First-principles data

| Crystal | Case | Theory | Remark | Standard deviation of the initial-state Ga 2p core-level shift across atoms [eV] |
|---|---|---|---|---|
| slab of Al0.25Ga0.75N with Si3N4-covered polar faces | mean line of the regular Ga atoms inside the Al0.25Ga0.75N in a stack | PBEsol on HSE06 geometries | one small model of the interface | 0.07 |